Computed values

Crystal & Case & Functional & Remark & Result \\
\hline
gas-phase protolysis Rh(C2H4)2(acac) + HCOOH → Rh(C2H4)2(HCOO) + Hacac & Hacac: acetylacetone (enol), acac: acetylacetonate & PBE0-D3(BJ)//ωB97X-D3(BJ) & the same calculation in ωB97M-V missed its lab check on activation energies; the saddle lies below the separated products & ΔH‡ (298 K, singlet path, vs. separated reactants) -9.5 kJ mol⁻¹ \\
gas-phase reaction GaCl2(NHEt) → GaCl2(NH2) + C2H4 & - & ωB97M(2)//PBE0-D3(BJ) & not checked against measurements & Δ‡H at 298 K (one step) 315.2 kJ mol⁻¹ \\
abstraction reaction TaI5 + H → TaI4 + HI in the gas phase & - & PBE0-D3(BJ)//ωB97X-D3(BJ) & the same calculation in ωB97M-V missed its lab check on activation energies; strong spin-orbit coupling is left out & ΔH‡ (298 K, doublet path, vs. separated reactants) -8.8 kJ mol⁻¹ \\
gas-phase reaction Rh(OAc)3 + H2 → RhH(OAc)2 + AcOH & - & ωB97M-V//PBE0-D3(BJ) & not checked against measurements; oxidative addition wasn't searched & ΔH‡ (298 K), one step, relative to separated reactants 70.9 kJ mol⁻¹; Gibbs free energy of activation at 298 K and 1 bar (one step, relative to separated reactants) 101 kJ mol⁻¹; Gibbs free energy of activation at 500 K and 1 bar (one step, relative to separated reactants) 123 kJ mol⁻¹; Gibbs free energy of activation at 700 K and 1 bar (one step, relative to separated reactants) 145 kJ mol⁻¹ \\